Simulation summary

## Al1 H2 Rb1 (space group Cmcm)
DFT-HSE06 results
formation energy: -0.2 eV per atom

## Cs1 In1 Sr1 Te3 (space group Cmcm)
DFT-PBE results
formation energy: -1.1 eV per atom

## La6Sb4Te7 (space group Pmm2)
DFT-r2SCAN results
formation energy: -1.6 eV per atom

## SrMnO2 (space group P2/m)
r2SCAN+U results
formation energy: -2.5 eV per atom

## Ba2 F2 Hg2 Te3 (space group I-4m2)
DFT-r2SCAN results
formation energy: -2.0 eV per atom

## Ca1 F6 Mo1 (space group Fm-3m)
DFT-r2SCAN results
formation energy: -3.3 eV per atom

## Rb2Li2SnO4 (space group C2/m)
DFT-r2SCAN results
formation energy: -1.8 eV per atom

## Bi1 Br5 Ca4 (space group C2/m)
DFT-r2SCAN results
formation energy: -2.0 eV per atom

## Li1 Mg1 Pt1 Sc1 (space group P4/nmm)
DFT-r2SCAN results
formation energy: -0.7 eV per atom

## Ba2 Hf1 O6 Th1 (space group C2/m)
DFT-HSE06 results
formation energy: -3.4 eV per atom

## Cr5 Ga1 Si2 (space group I4/mcm)
DFT-r2SCAN results
formation energy: -0.1 eV per atom

## Cl8 Ga1 Re1 (space group Cmcm)
r2SCAN+rVV10 results
formation energy: -1.1 eV per atom